MnV2ZrO6 in R3, neutral H interstitial, 40-atom cell, from the pure elements by r2SCAN+rVV10 (remark: doubtful: it includes the strain energy of another functional's geometry) → E_form 0.84 eV
AlPd14Hf in P4/mmm, no. 123, Vac_Pd^{×} defect (site 3 of 5), 32-atom supercell, referenced to the pure elements by r2SCAN+SOC → E_form 1.57 eV
TiSi2NbC4 in P3m1, neutral Nb vacancy, 32-atom cell, from the pure elements by r2SCAN+rVV10 → E_form 4.04 eV
ZrPbO3 in Imma, no. 74, Pb_Zr^{×} defect, 30-atom supercell, referenced to the pure elements by DFT-PBEsol → E_form 7.89 eV
ordered Si3.5Ge1.5C2 in R3, no. 146, Vac_Si^{×} defect (next to 3 C), 42-atom supercell, referenced to the pure elements by DFT-PBEsol → E_form 2.56 eV
In2Ir in Fm-3m, no. 225, Ir_In^{×} defect, 24-atom host supercell, Ir-rich regime by PET-OMat-S (machine-learned potential) → E_form 1.20 eV
Ti2WTa2C5 in R3m, neutral C vacancy (next to 3 Ta and 3 W), 40-atom cell, from the pure elements by PET-OMat-S (machine-learned potential) → E_form -0.61 eV
ordered In0.5Al0.5P0.25As0.75 in P3m1, no. 156, P_In^{×} defect (site 2 of 2), 32-atom supercell, referenced to the pure elements by BLYP (remark: doubtful: it includes the strain energy of another functional's geometry) → E_form 1.55 eV